{"formula": "full-Heusler Fe2HfSi", "xc": "DFT (r2SCAN)", "shear modulus [GPa]": 137, "Young's modulus [GPa]": 343}
{"formula": "Sm6CrO12", "sg": "R-3", "xc": "DFT (r2SCAN)", "bulk modulus [GPa]": 146}